[PBEsol] Ta3IrGe2C (Fd-3m): total magnetic moment per atom = 0.0 μB per atom
[r²SCAN] CoRh2Zn (P4/mmm): total magnetic moment per atom = 1.0 μB per atom